First-principles data

With r2SCAN, we obtain for the (11-20) surface of In3SnGeBiAs2 [R3m] an ionization potential of 4.65 eV.
With r2SCAN, we obtain for the (210) Ga2O3 surface [Pbcn, #60] an ionization potential of 7.72 eV.
With r2SCAN+rVV10, we obtain for the (100) K2AuBi surface [Cmcm, #63] an ionization potential of 1.99 eV.
With r2SCAN, we obtain for the (110) GaTiSbO6 surface [P-421m, #113] an ionization potential of 7.89 eV.
With PBEsol, we obtain for the (001) surface of Be2Nb2O7 [P-1] an ionization potential of 7.49 eV.
Calculations on the (110) surface of NaBaGeTaO6 [F-43m] with r2SCAN yield an ionization potential of 6.40 eV.
With r2SCAN+rVV10, we obtain for the (0001) Bi2SnSe4 surface [R-3m, #166] an ionization potential of 5.84 eV.
Calculations on the (0001) NaFeAlH6 surface [P312, #149] (no spin) with r2SCAN yield an ionization potential of 2.47 eV.
Calculations on the (110) half-Heusler LiMgBi surface with r2SCAN+rVV10 yield an ionization potential of 4.38 eV.
With r2SCAN, we obtain for the (121) K2TlBi2F10 surface [P4/m, #83] an ionization potential of 6.86 eV.
Calculations on the (100) Tl4In2Se5 surface [P21/c, #14] with r2SCAN+rVV10 yield an ionization potential of 3.90 eV.
With r2SCAN, we obtain for the (11-20) BeSiN2 surface [P3m1, #156] an ionization potential of 5.63 eV.
With r2SCAN, we obtain for the (100) Ag2TiO3 surface [Cmc21, #36] an ionization potential of 5.59 eV.
With r2SCAN, we obtain for the (10-10) MgPo surface [P63mc, #186] an ionization potential of 5.70 eV.
Calculations on the (001) Cu2RhIrRe2S8 surface [P-1, #2] with r2SCAN yield an ionization potential of 5.36 eV.
Calculations on the (001) Ge surface [P21, #4] with r2SCAN yield an ionization potential of 4.95 eV. In experiments on Ge (Fd-3m), the ionisation energy is 4.8 eV (300 K, photoelectric threshold).
With r2SCAN+rVV10, we obtain for the (011) AgSbSe surface [P21/c, #14] an ionization potential of 5.11 eV.
With r2SCAN+rVV10, we obtain for the (010) surface of In2Se2S [Cc] an ionization potential of 5.99 eV.
With r2SCAN, we obtain for the (001) surface of Ba3Fe2O8 [C2/m] an ionization potential of 3.03 eV.
With r2SCAN+rVV10, we obtain for the (010) As2Te3 surface [P21/c, #14] an ionization potential of 4.86 eV.
Calculations on the (010) MgAl2SiN4 surface [Pmn21, #31] with r2SCAN+rVV10 yield an ionization potential of 5.07 eV.
With r2SCAN+U, we obtain for the (10-11) CrWF6 surface [R32, #155] an ionization potential of 5.72 eV.
With r2SCAN+rVV10, we obtain for the (001) CaHg3As6O18Br2 surface [P-1, #2] an ionization potential of 7.81 eV.
Calculations on the (01-12) Li2NbN2F surface [P-3m1, #164] with r2SCAN yield an ionization potential of 4.72 eV.
With r2SCAN, we obtain for the (11-20) MgTcO3 surface [R3c, #161] an ionization potential of 4.99 eV.
With r2SCAN+rVV10, we obtain for the (110) chalcopyrite-ordered Ga2SbAs surface an ionization potential of 4.93 eV.
With r2SCAN, we obtain for the (10-10) Li6Ni2CuN3 surface [P-3m1, #164] an ionization potential of 2.40 eV.
Calculations on the (100) SmAsS surface [Pnma, #62] with r2SCAN (remark: 4f levels left out) yield an ionization potential of 5.44 eV.
With r2SCAN+rVV10, we obtain for the (010) Cs4SrCdTe4 surface [I222, #23] an ionization potential of 3.91 eV.
With r2SCAN+rVV10, we obtain for the (20-1) CsFeSe2 surface [C2/m, #12] an ionization potential of 4.30 eV.
Calculations on the (110) Tl2BeSnTe4 surface [I-42m, #121] with r2SCAN+rVV10 yield an ionization potential of 4.57 eV.
Calculations on the (100) Cs5Bi3Br10F4 surface [Fm-3m, #225] with r2SCAN yield an ionization potential of 5.23 eV.